Simulation summary

Task: estimate the r2SCAN result for the (100) surface of Cu$_{3}$Ti$_{2}$ in P4/nmm, #129.
Answer: γ$_{surf}$ 2.25 J m-2

Task: estimate the r2SCAN result for the (001) surface of BaLa2Sc2O7 in I4/mmm.
Answer: γ$_{surf}$ 0.99 J m-2